Simulation summary

- NaCl-type Al0.67Sc0.33N with Ti on 12.5% of cation sites, compensated by 4.17% cation-site vacancies, zero external stress, random alloy modelled by one Al24Sc16Ti6N48 SQS: r2SCAN+rVV10 cell volume per cation 19.07 Å3
- Sr-doped polar orthorhombic ZrO2 (Pca2₁) with Sr on 3.12% of cation sites and charge-compensating vacancies on 1.56% of O sites, (001) epitaxial film, biaxial strain of 0%, alloy modelled by one Zr31SrO63 SQS, spatially uniform switching where the spacer layers turn polar and the polar layers turn into spacers: r2SCAN+rVV10 transition-state cell volume normalized per cation site 34.24 Å3, computed bandgap (at the transition state) 4.2 eV
- h-BN-like AlN with 6.25% Si and 2.08% compensating vacancies on the cation sublattice, constrained to be planar, zero external stress, random alloy modelled by one Al44Si3N48 SQS: r2SCAN+rVV10 cell volume per cation 19.21 Å3, lattice parameter ratio c/a 1.263
- polar orthorhombic HfO2 whose cation sites are 3.12% Y and 3.12% Sc, with 1.56% of the O sites vacant to compensate, zero stress, one Hf30YScO63 SQS supercell, coherent switching, oxygen moving across the cation planes, Pbcm pathway: r2SCAN+rVV10 transition-state cell volume normalized per cation site 32.63 Å3, computed bandgap (at the transition state) 3.8 eV